{"compound": "AgHgAlI6", "space_group": "Fdd2, #43", "method": "r2SCAN+D4", "net spin moment [μ_B/atom]": 0.00}